Simulation summary

formula, space group, method, result
Ni21B6Sb2, Fm-3m, r2SCAN, imaginary part of the interband dielectric function at 3 eV 14; imaginary part of the interband dielectric function at 5 eV 7.3
PtY3N, Cmcm, r2SCAN, stiffness coefficient c11 175 GPa; stiffness coefficient c12 71.2 GPa; stiffness coefficient c13 73.1 GPa; stiffness coefficient c22 172 GPa; stiffness coefficient c23 73.4 GPa; stiffness coefficient c33 153 GPa